r2SCAN on HSE06 geometries run on monoclinic hafnium oxide (P21/c), interstitial Cu adjacent to In replacing Hf (Cu_i–In_Hf), charge +1, spin 1/2, about C1 symmetry, nucleus: Cu with 4 O at 1.90 to 1.93 Å, 1 In at 2.51 Å and 1 Hf at 2.58 Å, part of the defect and with the most spin (remark: transition-metal guests' couplings missed their lab check; much of the isotropic part may be the PAW potential's error; the orbital term is left out, and may be large) finished: copper-63 isotropic hyperfine parameter = -344 MHz